Computed values

At the TASK on r2SCAN geometries level, 3C-SiC (F-43m) at a substitutional As doping level of 4.5×10²⁰/cm³ (0.926% of Si sites) (periodic neutral impurities, r2SCAN lattice of the undoped host, spin-orbit coupling neglected) (remark: not checked against measurements) shows a doping-induced valence band edge shift (aligned at the host cores) of -0.015 eV, a valence-band-edge spectral weight after doping of 99 %, an atom-projected weight of As at the valence band edge EV of 0.1 %, a dopant-induced CB edge shift (host-core reference) of -0.033 eV, a spectral weight retained by the conduction band edge of 100 % and an As contribution to the conduction band minimum of 1.4 %.
According to B3LYP-D4/C-PCM with no outer waters, aqueous [Al(C2H3O3)(H2O)4]²⁺ (octahedral, singlet, ligand bound by 1 alcohol OH and 1 carboxyl O, protonated at coordinated alcohol O; ligand, in any protonation state: glycolate) has a bond length r(Al–O) to the ligand's carboxyl group of 1.843 angstrom, a bond length from Al to the ligand's alcohol OH of 1.911 Å, a length of the shortest Al–OH₂ bond of 1.892 angstrom and a largest Al–Ow bond distance of 1.935 angstrom.